Calculated properties

isolated N⁰–Cs⁰ atom pair, collision: head-on, energy: CM frame, electronic state: lowest found; scalar-relativistic Hartree-Fock (remark: not checked against measurements); distance of closest approach (at 3000 eV) 0.2957 Å
isolated H⁰–Te⁰ atom pair, collision: head-on, energy: CM frame, electronic state: lowest found; scalar-relativistic Hartree-Fock (remark: not checked against measurements); distance of closest approach (at 1 eV) 1.243 Å; distance of closest approach (at 3 eV) 1.160 Å; distance of closest approach (at 10 eV) 0.997 Å; distance of closest approach (at 30 eV) 0.791 Å; distance of closest approach (at 100 eV) 0.542 Å; distance of closest approach (at 300 eV) 0.3601 Å
an isolated pair of neutral Li and Bi atoms, lowest electronic state found, head-on collision, by centre-of-mass energy; scalar-relativistic Hartree-Fock (remark: not checked against measurements); distance of closest approach (at 300 eV) 0.576 Å; distance of closest approach (at 1000 eV) 0.370 Å; distance of closest approach (at 3000 eV) 0.230 Å
isolated N⁰–Te⁰ atom pair, collision: head-on, energy: CM frame, electronic state: lowest found; scalar-relativistic PBE0 (remark: not checked against measurements); distance of closest approach (at 1 eV) 1.500 Å; distance of closest approach (at 3 eV) 1.443 Å; distance of closest approach (at 10 eV) 1.321 Å; distance of closest approach (at 30 eV) 1.152 Å; distance of closest approach (at 100 eV) 0.908 Å; distance of closest approach (at 300 eV) 0.671 Å